rev-vdW-DF2 predicts that cyclo[C(CH₂CH₃)CH₂CH₂CHCH]* on Ru/Si-terminated CsCl-type RuSi(110) has a shortest adsorbate-to-substrate C–Ru bond distance of 2.22 Å and a length of the longest C-C bond within the adsorbed species of 1.56 Å. rev-vdW-DF2 predicts that CH2C(C)C(CHC)CHCHCC adsorbed on Ru(10-11) has a shortest adsorbate-to-substrate C–Ru bond distance of 1.99 Å and a length of the longest C-C bond within the adsorbed species of 1.48 Å. rev-vdW-DF2 gives phenol adsorbed on bare RuAl(110) (non-dissociative adsorption, θ = 1.00 nm⁻²) a shortest C(adsorbate)-Ru(surface) bond length of 2.21 Å.